Computed values

When SrCa4Te5 (I4/mmm) is calculated with r2SCAN+rVV10 (remark: without LO-TO splitting), the highest Γ-point phonon frequency is 195 cm⁻¹.

When Cs₂MnV₂O₆Br₂ (#35) is calculated with r2SCAN+U, the mean atomic volume is 22 Å^3/atom.